Q: What does GLLB-SC give for Sr3AsBr3 (#221)?
A: The direction-averaged hole mass m_h (harmonic mean) is 0.515 mₑ.

Task: estimate the DFT-r2SCAN result for Ga7P2As5 (R3m).
Answer: direction-averaged hole mass m_h (harmonic mean) 0.158 mₑ

Task: estimate the DFT-PBEsol result for Al4PAsSb2 (#38).
Answer: direction-averaged hole mass m_h (harmonic mean) 0.213 mₑ, G_VRH 34.54 GPa, E_VRH 87.91 GPa, Poisson's ratio from the Hill-averaged bulk and shear moduli 0.273 and Vickers hardness predicted by an empirical model 5.216 GPa

Q: What does DFT-PBEsol give for Cs3KH4S4 (R3m)?
A: The direction-averaged hole mass m_h (harmonic mean) is 0.998 mₑ, the G_VRH is 3.36 GPa, the E_VRH is 9.23 GPa, the elastic stiffness coefficient c11 is 23.27 GPa, the elastic stiffness coefficient c12 is 13.57 GPa and the elastic stiffness coefficient c13 is 8.69 GPa.